Simulation summary

1. BiHfZr2N4 (P2/m): PBEsol (remark: without LO-TO splitting) top optical phonon 480 cm⁻¹